We ran LAK on a zinc dopant on a platinum site (ZnPt) (6-fold site) in BaPt5 [P6/mmm] (dopant: Zn, 10%) (remark: doubtful: the average over energy may be far from the value at the Fermi level itself, and can even change the other way) and found that its DOS within ~0.4 eV of EF is 0.605 states/eV per atom.
When neutral zirconium on the hafnium site (ZrHf) in HfZr3CN3 [R3m] (32 atoms/cell) is calculated with PBE, the DOS within ~0.4 eV of EF is 0.286 states/eV per atom.
We ran PBEsol on Pt2Mo-type VNi2 [Immm] (-0.5% biaxial strain in the (100) plane) and found that its DOS within ~0.4 eV of EF is 0.859 states/eV per atom.
We ran rev-vdW-DF2 on PtSSe [P21/m] and found that its DOS within ~0.4 eV of EF is 0.189 states/eV per atom.
When an yttrium dopant on a calcium site (YCa) (next to 4 Pb and 8 Sn) in Ca2Pb3Sn3 [P-4m2] (dopant: Y, 12.5%) is calculated with PBEsol (remark: doubtful), the DOS within ~0.4 eV of EF is 0.437 states/eV per atom.
We ran MS2 on Zn substituting for Al in β-LiAl [Fd-3m] (12.5% Zn) (remark: doubtful) and found that its DOS within ~0.4 eV of EF is 0.155 states/eV per atom.
We ran r²SCAN on Nb3WO8 [C2/m] and found that its DOS within ~0.4 eV of EF is 0.426 states/eV per atom.
We ran PBEsol on the MnP-type palladium monogermanide (010) surface (film thickness 3.5 Å) and found that its DOS within ~0.4 eV of EF is 0.577 states/eV per atom.